Formula & Symmetry & Case & Functional & Remark & net spin moment [μB/atom] \\
\hline
CeZn$_2$Al$_2$(100) surface & I4/mmm & 4.2 Å thick film & r2SCAN meta-GGA & - & 0.3 \\
RhCo8 & I4/mmm & (100) surface, 11.2 Å film & r2SCAN meta-GGA & - & 1.8 \\
double perovskite La$_2$FeCoO$_6$(11$\bar{2}$0) surface & R$\bar{3}$ & 5.4 Å thick film & PBEsol+SOC & - & 0.6 \\
Na$_4$Zn$_2$FeCuF$_{12}$ & Cm & - & DFT (PBEsol) & doubtful & 0.2 \\
TiAu$_2$ & I4/mmm & - & r2SCAN+D3(BJ)-ATM & - & 0.2 \\
OsO$_2$Cl$_2$ & I4/mmm & - & rVV10 & - & 0.1 \\
V$_2$Cr$_2$GaSe$_8$(110) surface & Imm2 & 5.0 Å thick film & DFT (PBEsol) & - & 0.4 \\
Tl$_2$LiMnH$_6$ & P$\bar{3}$m1 & - & DFT-LDA & - & 0.2 \\
WMn$_2$Ga(110) surface & Fm$\bar{3}$m & 6.2 Å thick film & HSE06 hybrid DFT & doubtful: the cells may be in different spin or electronic states, so their differences needn't come from the stated change & 1.5 \\
Cs$_2$MnCl$_4$Br$_2$ & I4/mmm & - & DFT-LDA & - & 0.3 \\
Co$_2$Cu$_5$(100) surface & C2/m & 8.2 Å thick film & vdW-DF-cx & - & 0.5 \\
CrAl3 & P63/mmc & (0001) surface, 4.5 Å film & PBEsol+SOC & - & 0.5 \\
SrIrRhO$_6$ & P312 & - & DFT-LDA & - & 0.0 \\
Ni5Sn & Cmmm & (100) surface, 7.3 Å film & DFT (PBEsol) & - & 0.2 \\
MnFe & R$\bar{3}$m & - & DFT-LDA & - & 1.4 \\
Li$_3$NdBi$_2$(10$\bar{1}$0) surface & P$\bar{3}$m1 & 4.0 Å thick film & rMS-RPBEl & - & 0.5 \\
Ru2IrRhCo3 & Pm & - & DFT (PBEsol) & - & 0.7 \\
ordered Ba$_{0.5}$Ca$_{0.5}$Mn$_2$Bi$_2$ & Pm & - & optB88-vdW & not the ground state & 1.5 \\
TlNiGaF$_6$(11$\bar{2}$0) surface & P312 & 10.4 Å thick film & SOGGA & - & 0.2 \\
Sc$_2$Ti$_3$Mn$_3$P$_4$ & Pmm2 & - & DFT (PBEsol) & - & 0.4 \\
SrFeRuO$_6$ & P312 & - & r2SCAN+rVV10 & - & 0.7 \\
NiAsO$_4$(100) surface & I4$_1$md & 9.3 Å thick film & DFT (PBEsol) & - & 0.1 \\
Ni$_4$ZnO$_5$ & - & (001)-oriented slab, ~7 Å thick ({110} of the parent cubic lattice), outermost Ni replaced by Fe & DFT (PBEsol) & - & 1.2 \\
TiAg2Al & P4/mmm & - & DFT (PBEsol) & - & 0.2 \\